When PbSnCs$_{4}$Sb$_{4}$ (I222) is calculated with r²SCAN, the harmonic average of the effective mass of holes over crystal directions is 0.866 m₀, the max. Γ phonon freq. (computed cell) is 170.9 1/cm and the E$_{mix}$ (ref. Cs$_{2}$SnSb$_{2}$ and Cs$_{2}$PbSb$_{2}$, both Ibam) is 0.442 meV atom⁻¹. When AlLaSe$_{2}$ (Pmn2$_{1}$) is calculated with r²SCAN, the harmonic average of the effective mass of holes over crystal directions is 0.454 m₀. We ran r2SCAN+rVV10 on Mg$_{5}$SrP$_{4}$ (P$\bar{3}$m1) and found that its harmonic average of the effective mass of holes over crystal directions is 0.358 m₀. We ran r2SCAN+D3(BJ) on Mg$_{2}$SrSi$_{2}$O$_{7}$ (Imm2) (remark: doubtful) and found that its harmonic average of the effective mass of holes over crystal directions is 3.400 m₀. We ran r²SCAN on BiPb$_{2}$SbSe$_{5}$ (Cm) and found that its harmonic average of the effective mass of holes over crystal directions is 0.242 m₀. We ran vdW-DF on CsNaS (R-3m) (remark: doubtful) and found that its harmonic average of the effective mass of holes over crystal directions is 3.663 m₀. When RuLiAs$_{2}$O$_{6}$ (R3) is calculated with GGA-PBEsol (remark: not the ground state; doubtful: the gap is so narrow that the bands may be inverted), the harmonic average of the effective mass of holes over crystal directions is 5.741 m₀. When Al$_{2}$Cd$_{2}$O$_{5}$ (R3m) is calculated with GGA-PBEsol, the harmonic average of the effective mass of holes over crystal directions is 2.546 m₀. We ran OFR2 on Sr$_{2}$CAs$_{2}$ClBr (Cm) and found that its harmonic average of the effective mass of holes over crystal directions is 0.712 m₀. We ran WC on TaCa$_{2}$NO$_{3}$ (Cmcm) (remark: doubtful) and found that its harmonic average of the effective mass of holes over crystal directions is 0.408 m₀. We ran TASK on B5N3PAs (Imm2) (remark: doubtful) and found that its harmonic average of the effective mass of holes over crystal directions is 0.268 m₀. When ordered Mg$_{0.5}$Zn$_{0.5}$O (R3m) (-2% biaxial strain parallel to (0001)) is calculated with GGA-PBEsol (remark: doubtful), the harmonic average of the effective mass of holes over crystal directions is 0.737 m₀. When BaTa2O6 (C2/m) is calculated with vdW-DF2 (remark: doubtful), the harmonic average of the effective mass of holes over crystal directions is 1.500 m₀. We ran GGA-PBEsol on LuLiS$_{2}$ (I4$_{1}$/amd) and found that its harmonic average of the effective mass of holes over crystal directions is 0.506 m₀, its Voigt–Reuss–Hill shear modulus is 43.99 GPa, its modulus of elasticity (Hill average) is 107.1 GPa, its c$_{11}$ is 177.6 GPa and its c$_{12}$ is 30.57 GPa. When ordered InSi$_{0.5}$Ge$_{0.5}$O$_{3}$ (P31m) is calculated with HLE16, the harmonic average of the effective mass of holes over crystal directions is 1.183 m₀. We ran vdW-DF-cx on Pb2Zn3Se3Te2 (R3m) and found that its harmonic average of the effective mass of holes over crystal directions is 0.351 m₀. We ran r²SCAN on In$_{2}$AlYN$_{4}$ (P$\bar{4}$2m) and found that its harmonic average of the effective mass of holes over crystal directions is 1.090 m₀. When SnPb$_{2}$SrTe$_{4}$ (P2/m) is calculated with GGA-PBEsol (remark: doubtful), the harmonic average of the effective mass of holes over crystal directions is 0.087 m₀. When ordered In$_{0.25}$Al$_{0.75}$P$_{0.5}$Sb$_{0.5}$ (P$\bar{4}$m2) is calculated with LAK, the harmonic average of the effective mass of holes over crystal directions is 0.247 m₀. We ran mBEEF on V$_{2}$BiInO$_{8}$ (I$\bar{4}$m2) and found that its harmonic average of the effective mass of holes over crystal directions is 1.365 m₀. When YSc2InN4 (P4/mmm) is calculated with GGA-PBEsol (remark: doubtful), the harmonic average of the effective mass of holes over crystal directions is 0.549 m₀. We ran vdW-DF2 on LiCuInAlS4 (I-4) and found that its harmonic average of the effective mass of holes over crystal directions is 1.286 m₀. When ZrTlCsBr$_{6}$ (R3) is calculated with DFT-LDA, the harmonic average of the effective mass of holes over crystal directions is 1.344 m₀ and the max. Γ phonon freq. (computed cell) is 232.6 1/cm. When BaSbAsO$_{6}$ (P312) is calculated with OFR2 (remark: doubtful), the harmonic average of the effective mass of holes over crystal directions is 3.345 m₀.